AlB2-type vanadium diboride, substitutional Cr on the vanadium site (Cr_V), 1 in every 8 substituted by SCAN (remark: doubtful: it includes the strain energy of another functional's geometry) => ΔE_sub 1.34 eV
cubic strontium titanate, substitutional Bi on the Sr site (BiSr), 1 in every 8 substituted by rSCAN (remark: doubtful: it includes the strain energy of another functional's geometry) => ΔE_sub 6.29 eV